Calculated properties

formula & space group & system & method & remark & result & lab value \\
\hline
Mo$_{2}$Ta & Fd$\bar{3}$m & on the lattice of TaV2 & LDA & - & DOS within ~0.2 eV of E$_{F}$ 1.150 states/eV per atom & - \\
Ca$_{3}$Pt$_{4}$Sc & P4/mmm & - & mBEEF & doubtful & DOS within ~0.2 eV of E$_{F}$ 0.467 states/eV per atom & - \\
LiPd$_{2}$Sb & Fm$\bar{3}$m & on the lattice of YPd2Sb & sX-LDA & - & DOS within ~0.2 eV of E$_{F}$ 0.365 states/eV per atom; average band velocity magnitude at E$_{F}$ 8.843 10⁵ m/s & - \\
2H-NbSe$_{2}$ & - & +2% uniaxial strain along [11-20] & r2SCAN+D3(BJ) & - & DOS within ~0.2 eV of E$_{F}$ 0.939 states/eV per atom; strain energy E$_{s}$ 3.320 meV atom⁻¹; axial stress under uniaxial loading (tensile positive) 2.401 GPa & - \\
AgPt$_{5}$ & P4/mmm & +0.8% biaxial strain in the (100) plane & rSCAN & - & DOS within ~0.2 eV of E$_{F}$ 1.358 states/eV per atom & - \\
CoTaW$_{2}$ & Fm$\bar{3}$m & - & GGA-PBEsol & not the ground state & DOS within ~0.2 eV of E$_{F}$ 0.934 states/eV per atom; average band velocity magnitude at E$_{F}$ 2.783 10⁵ m/s; spin polarization around the Fermi energy -2.92 %; maximum spin magnetic moment on a single atom 1.141 μ_B & - \\
hexagonal B$_{2}$V & - & -2.4% biaxial strain in the (0001) plane & GGA-PBEsol & - & DOS within ~0.2 eV of E$_{F}$ 0.405 states/eV per atom; average band velocity magnitude at E$_{F}$ 4.977 10⁵ m/s; strain energy E$_{s}$ 22.06 meV atom⁻¹; avg. in-plane stress (+ = tension) -19.95 GPa & - \\
CoNi3Cu3 & I4mm & - & GGA-PBEsol & doubtful & DOS within ~0.2 eV of E$_{F}$ 1.125 states/eV per atom & - \\
BiCoO$_{6}$Sr$_{2}$ & I4/m & - & r²SCAN & - & DOS within ~0.2 eV of E$_{F}$ 0.034 states/eV per atom; spin polarization around the Fermi energy 57.04 %; maximum spin magnetic moment on a single atom 3.003 μ_B & - \\
FeNbO$_{6}$Pb$_{2}$ & Fm$\bar{3}$m & - & MS1 & not the ground state; doubtful: the cell isn't fully relaxed & DOS within ~0.2 eV of E$_{F}$ 0.429 states/eV per atom; spin polarization around the Fermi energy -100 %; maximum spin magnetic moment on a single atom 0.845 μ_B & PbFe0.5Nb0.5O3 (alloy, rhombohedral perovskite, R3): ordered moment = 0.8 μB (polycrystal, for Fe, 77 K, neutron diffraction) \\
AuPd$_{4}$ & I4/mmm & - & HSE & doubtful: it relaxed to a cell whose proportions differ from the given one's by over 8% & DOS within ~0.2 eV of E$_{F}$ 0.895 states/eV per atom & - \\
ScSe4 & P4/mcc & - & WC & - & DOS within ~0.2 eV of E$_{F}$ 0.296 states/eV per atom & - \\
CrFe$_{2}$Ni$_{5}$ & I4/mmm & -3% biaxial strain in the (001) plane & GGA-PBEsol & doubtful & DOS within ~0.2 eV of E$_{F}$ 0.914 states/eV per atom; spin polarization around the Fermi energy -64.21 %; maximum spin magnetic moment on a single atom 2.402 μ_B; strain energy E$_{s}$ 19.61 meV atom⁻¹; avg. in-plane stress (+ = tension) -10.33 GPa & - \\
C$_{4}$Hf$_{2}$ScTi & P2/m & - & r²SCAN & - & DOS within ~0.2 eV of E$_{F}$ 0.276 states/eV per atom & - \\
MoSn2S3Se3 & R3 & - & r²SCAN & - & DOS within ~0.2 eV of E$_{F}$ 0.279 states/eV per atom & - \\
Cu$_{5}$NiRu$_{2}$ & C2/m & - & r²SCAN & - & DOS within ~0.2 eV of E$_{F}$ 0.812 states/eV per atom & - \\